At the mBEEF level, Sc5CuSe2S6 [R3m] (remark: doubtful: it includes the strain energy of another functional's geometry) shows an energy of mixing from Sc5CuS8 and Sc5CuSe8 in the F-43m structure of 5.355 meV/atom.
At the GGA-PBEsol level, Si on the Ga site (SiGa) in ScGaAl2N4 [Cmmm] (1 out of 4) shows a substitution energy of -0.51 eV.
According to r²SCAN, the (11-20) surface of AgAlS2 (silver thioaluminate) [R-3m] (12.3 Å slab) has a surface energy of 0.53 J/m2.
At the HSE level, the Ti5Rh4Pd(110) surface [P4/mmm] (8.2 Å slab) shows a density of states within about 0.2 eV of the Fermi level of 0.567 states/eV per atom.
At the r2SCAN+D4 level, a neutral S vacancy (next to 1 Bi, 2 In and 1 Zn) in ZnBiInS4 [Imma] (28-atom cell, from the pure elements) (remark: doubtful: it includes the strain energy of another functional's geometry) shows a defect formation energy of 2.16 eV.
According to PET-MAD-S 1.6+D3(BJ) (machine-learned potential), K3InF4 [R3m] has a shear modulus (Hill average) of 4.70 GPa, a Young's modulus (Hill average) of 13.40 GPa, an elastic constant C11 of 38.56 GPa, an elastic constant C12 of 31.05 GPa, an elastic constant C13 of 21.31 GPa and an elastic constant C33 of 47.58 GPa.
At the r²SCAN level, the (100) surface of rammelsbergite (nickel diarsenide) (11.8 Å slab) shows a surface energy of 1.32 J/m2.
At the GGA-PBEsol level, Sr3SSe2 [P-3m1] shows a volume of 28.7 Å³/atom.
At the r²SCAN level, Ti4MoNi [P4/mmm] shows a density of states within about 0.4 eV of the Fermi level of 1.338 states/eV per atom.
According to PET-OMat-S (machine-learned potential), a neutral Se antisite on the S site (SeS) (site 2 of 2) in Pb7S3Se4 [C2/m] (42-atom simulation cell, with respect to the elemental phases) has a defect formation energy of -0.01 eV.
At the DFT-LDA level, a neutral vacancy on the S sublattice (VS) (site 2 of 4) in a sheet of Hf4ZrS8Te2 (30-atom simulation cell, with respect to the elemental phases) (remark: doubtful: it includes the strain energy of another functional's geometry) shows a defect formation energy of 3.52 eV.
According to GGA-PBEsol, a neutral Pt vacancy (site 1 of 4) in Pt9Cu2Ga [P4/mmm] (48-atom cell, from the pure elements) has a defect formation energy of 0.85 eV.
At the DFT-LDA level, neutral interstitial O (O_i) in YGaI4 [C2/m] (36-atom simulation cell, with respect to the elemental phases) (remark: doubtful: it includes the strain energy of another functional's geometry) shows a defect formation energy of -2.23 eV.
At the r²SCAN level, EuNiSi2 [Cmcm] (remark: not the ground state) shows a density of states within about 0.2 eV of the Fermi level of 1.114 states/eV per atom, a spin polarisation near the Fermi level of 64.08 % and a largest spin moment on one atom of 6.684 μB.
At the r²SCAN level, Mn on the Ca site (MnCa) in Ca2Ga2O5 [Ima2] (1 out of 8) shows a net spin moment of the cell of 5 μB and a largest spin moment on one atom of 4.358 μB.
At the HISS+SOC level, a freestanding sheet of PoSbBr [P3m1] (2L) (remark: doubtful) shows an electron affinity of 6.47 eV.